Task: estimate the DD-PBE0 on HSE06 geometries result for a pair made of a Ga-on-Si substitution and a Mg-on-Si substitution in quartz (SiO<sub>2</sub>) (#154) (charge 0, spin 1/2, about C1 symmetry, nucleus: Si with 4 O at 1.56 to 1.64 Å, 3.96 Å from the atom with the most spin).
Answer: net spin on the atom (in its Voronoi cell) 0.000 electrons

Task: estimate the r2SCAN on HSE06 geometries result for La on Hf's site next to W on Hf's site in monoclinic HfO2 (P21/c) (charge +2, spin 1/2, about C1 symmetry, nucleus: Hf with 7 O at 2.01 to 2.24 Å, 2.22 Å from the atom with the most spin).
Answer: net spin on the atom (in its Voronoi cell) -0.005 electrons

Task: estimate the HSE06 result for La on Hf's site next to W on Hf's site in HfZrO4 (Pc) (polar orthorhombic phase, Hf and Zr in alternate (001) planes, charge -1, spin 1, about C1 symmetry, nucleus: Zr with 7 O at 2.01 to 2.34 Å, 3.44 Å from the atom with the most spin).
Answer: net spin on the atom (in its Voronoi cell) 0.013 electrons, net s spin on the atom (in its PAW sphere) 0.003 electrons and net d spin on the atom (in its PAW sphere) 0.010 electrons

Q: What does PBEsol on HSE06 geometries give for a pair made of a substitutional Pt atom and an interstitial Li atom in diamond cubic Si (charge 0, spin 1/2, about C1 symmetry, nucleus: Si with 4 Si at 2.35 to 2.36 Å, 3.86 Å from the atom with the most spin, mean of 2 alike) (remark: the ground state is unsure)?
A: The net spin on the atom (in its Voronoi cell) is 0.030 electrons.

Task: estimate the DD-PBE0 on HSE06 geometries result for a Mn-on-Si substitution in sinoite (Si<sub>2</sub>N<sub>2</sub>O) (charge -1, spin 2, about C1 symmetry, nucleus: Si with 1 O at 1.63 Å and 3 N at 1.68 to 1.73 Å, 2.96 Å from the atom with the most spin).
Answer: net spin on the atom (in its Voronoi cell) 0.009 electrons

Q: What does HSE06 give for a pair made of a Mg-on-Si substitution and a Si-on-C antisite defect in 4H-SiC (#186) (4H polytype, charge -1, spin 1/2, on the quasi-cubic site of C and the quasi-cubic site of Si, about C3v symmetry, nucleus: Si with 3 Si at 2.17 Å and 1 Mg at 2.40 Å, part of the defect and with the most spin)?
A: The net spin on the atom (in its Voronoi cell) is 0.448 electrons, the net s spin on the atom (in its PAW sphere) is 0.036 electrons, the net p spin on the atom (in its PAW sphere) is 0.196 electrons and the net d spin on the atom (in its PAW sphere) is -0.001 electrons.

Q: What does PBEsol on HSE06 geometries give for a pair made of a B-on-Ge substitution and an interstitial F atom in zinc-blende SiGe (an ordered alloy, charge -1, spin 1/2, about Cs symmetry, nucleus: Ge with 1 F at 2.24 Å and 3 Si at 2.35 to 2.36 Å, with the most spin) (remark: this charge is never the stable one; probably depends on the cell's size)?
A: The net spin on the atom (in its Voronoi cell) is 0.213 electrons.

Task: estimate the DD-PBE0 on HSE06 geometries result for a Zr-on-Ga substitution in zinc-blende GaP (#216) (charge -1, spin 1, about Td symmetry, nucleus: P with 4 Ga at 2.35 to 2.36 Å, 5.98 Å from the atom with the most spin, mean of 12 alike) (remark: a mean over unlike nuclei or directions).
Answer: net spin on the atom (in its Voronoi cell) 0.007 electrons

Task: estimate the DD-PBE0 on HSE06 geometries result for a Cd-on-Sn substitution in rutile SnO<sub>2</sub> (charge 0, spin 1, about D2h symmetry, nucleus: Sn with 6 O at 2.06 to 2.07 Å, 4.21 Å from the atom with the most spin, mean of 8 alike).
Answer: net spin on the atom (in its Voronoi cell) 0.000 electrons

Task: estimate the DD-PBE0 on HSE06 geometries result for Sn on La's site in hexagonal La2O3 (P-3m1) (charge 0, spin 1/2, about C3v symmetry, nucleus: La with 7 O at 2.40 to 2.74 Å, 5.63 Å from the atom with the most spin, mean of 3 alike) (remark: this charge is never the stable one).
Answer: net spin on the atom (in its Voronoi cell) 0.002 electrons

Task: estimate the DD-PBE0 on HSE06 geometries result for a pair made of a Na-on-Sr substitution and a Sc-on-Ti substitution in antiferrodistortive TiSrO<sub>3</sub> (charge -1, spin 1/2, about C1 symmetry, nucleus: Sc with 6 O at 2.03 to 2.09 Å, part of the defect, 4.32 Å from the atom with the most spin) (remark: this charge is never the stable one; some of the distortion may be the host's own).
Answer: net spin on the atom (in its Voronoi cell) 0.000 electrons

Q: What does HSE06 give for F on O's site next to Sc on Zr's site in monoclinic ZrO2 (P21/c) (charge +1, spin 1/2, on the O site with 3 Zr at a mean 2.09 Å, about C1 symmetry, nucleus: Sc with 6 O at 2.08 to 2.22 Å and 1 F at 2.19 Å, part of the defect, 2.16 Å from the atom with the most spin)?
A: The net spin on the atom (in its Voronoi cell) is -0.006 electrons, the net s spin on the atom (in its PAW sphere) is -0.001 electrons, the net p spin on the atom (in its PAW sphere) is -0.002 electrons and the net d spin on the atom (in its PAW sphere) is -0.007 electrons.

Task: estimate the DD-PBE0 on HSE06 geometries result for La on Al's site next to Y on Al's site in alpha-Al2O3 (R-3c) (charge -1, spin 1/2, about C1 symmetry, nucleus: La with 9 O at 2.18 to 3.06 Å, part of the defect, 3.37 Å from the atom with the most spin).
Answer: net spin on the atom (in its Voronoi cell) 0.229 electrons

Q: What does PBEsol on HSE06 geometries give for a pair made of a P-on-In antisite defect and a Si-on-In substitution in cubic InP (#216) (charge +2, spin 1/2, about Cs symmetry, nucleus: Si with 4 P at 2.28 to 2.30 Å, part of the defect, 2.28 Å from the atom with the most spin)?
A: The net spin on the atom (in its Voronoi cell) is 0.045 electrons.

Task: estimate the r2SCAN on HSE06 geometries result for a pair made of a Mg-on-B substitution and an O-on-N substitution in h-BN (#194) (at the measured lattice, charge +1, spin 1/2, about Cs symmetry, nucleus: N with 3 B at 1.44 to 1.45 Å, 2.43 Å from the atom with the most spin, mean of 2 alike, the lower in isotropic coupling's size of 2 such).
Answer: net spin on the atom (in its Voronoi cell) 0.032 electrons

Task: estimate the DD-PBE0 on HSE06 geometries result for Hf on Al's site next to a vacancy of Al in wurtzite AlN (P63mc) (charge -1, spin 1/2, about C1 symmetry, nucleus: Al with 4 N at 1.87 to 1.90 Å, 1.87 Å from the atom with the most spin).
Answer: net spin on the atom (in its Voronoi cell) 0.000 electrons

Task: estimate the PBEsol on HSE06 geometries result for C on Ge's site next to S on Ge's site in diamond-cubic Ge (Fd-3m) (at the measured lattice, charge +1, spin 1/2, about C3v symmetry, nucleus: Ge with 4 Ge at 2.44 to 2.46 Å, 3.52 Å from the atom with the most spin, mean of 3 alike).
Answer: net spin on the atom (in its Voronoi cell) 0.031 electrons

Q: What does r2SCAN on HSE06 geometries give for a pair made of a Mg-on-Ga substitution and a Zn-on-Ga substitution in α-GaN (charge -1, spin 1/2, about C1 symmetry, nucleus: Ga with 4 N at 1.92 to 1.95 Å, 1.92 Å from the atom with the most spin, mean of 2 alike)?
A: The net spin on the atom (in its Voronoi cell) is -0.005 electrons.

Q: What does r2SCAN on HSE06 geometries give for a pair made of a Si-on-As substitution and a Si-on-As substitution in zinc-blende GaAs (charge -1, spin 1/2, about C2v symmetry, nucleus: Ga with 2 Si at 2.43 to 2.44 Å and 2 As at 2.46 Å, 2.43 Å from the atom with the most spin) (remark: probably depends on the cell's size)?
A: The net spin on the atom (in its Voronoi cell) is 0.071 electrons.

Q: What does PBEsol on HSE06 geometries give for Re on Ga's site in InGaZnO4 (P2/m) (Ga and Zn ordered in rows, charge +2, spin 1, about Cs symmetry, nucleus: In with 6 O at 2.13 to 2.25 Å, 3.69 Å from the atom with the most spin, mean of 2 alike)?
A: The net spin on the atom (in its Voronoi cell) is 0.008 electrons.

Q: What does r2SCAN on HSE06 geometries give for C on Si's site next to Ti on Si's site in beta-Si3N4 (P63/m) (charge -1, spin 1/2, about Cs symmetry, nucleus: Si with 4 N at 1.68 to 1.76 Å, 3.01 Å from the atom with the most spin, mean of 2 alike)?
A: The net spin on the atom (in its Voronoi cell) is 0.012 electrons.

Q: What does r2SCAN on HSE06 geometries give for a pair made of a Li-on-Ga substitution and an interstitial H atom in monoclinic Ga<sub>2</sub>O<sub>3</sub> (charge 0, spin 1/2, on the Ga site with 4 O at a mean 1.84 Å, about C1 symmetry, nucleus: Ga with 4 O at 1.82 to 1.89 Å, 1.89 Å from the atom with the most spin)?
A: The net spin on the atom (in its Voronoi cell) is -0.006 electrons.

Task: estimate the r2SCAN on HSE06 geometries result for a pair made of a substitutional Be atom and a single vacancy in cubic diamond (C) (charge -3, spin 1/2, about Cs symmetry, nucleus: C with 4 C at 1.54 to 1.55 Å, 2.47 Å from the atom with the most spin, mean of 4 alike).
Answer: net spin on the atom (in its Voronoi cell) 0.020 electrons

Task: estimate the r2SCAN on HSE06 geometries result for a pair made of a F-on-O substitution and a F-on-O substitution in MgO (magnesium oxide) (#225) (charge +1, spin 1/2, about D2h symmetry, nucleus: O with 6 Mg at 2.09 to 2.12 Å, 3.64 Å from the atom with the most spin, mean of 8 alike) (remark: this charge is never the stable one).
Answer: net spin on the atom (in its Voronoi cell) 0.004 electrons